Simulation summary

| Compound | Symmetry | Case | Method | Remark | Enthalpy relative to the Pnma structure [meV/atom] |
|---|---|---|---|---|---|
| cubic palladium monosilicide | Fm-3m, #225 | P = 1.5 GPa | GGA-PBE | doubtful: it includes the strain energy of another functional's geometry | 443.3 |
| monoclinic dimagnesium silicate | C2/m, #12 | P = 7.5 GPa | r²SCAN | - | 247.4 |